TiNi$_6$As (space group P4/mmm), at the lattice parameters of TiNi$_6$Sb by r2SCAN -> avg. NN distance r$_{NN}$ 2.565 Å, average nearest-neighbor distance at the 12-coordinate As site 2.568 Å